DFT results

[r2SCAN meta-GGA] FeGe2 (I4/mcm), Pb substituting for Ge, 1 in 16: lattice constant a = 6.021 Å, lattice constant c = 4.961 Å, mean distance from the doped site to its 15 nearest neighbours = 3.011 Å, change in volume per atom = 4.306 %
[HSE06 hybrid DFT] SnF₃ (001) surface (No. 225), 4.3 Å thick film: calculated band gap = 4.6 eV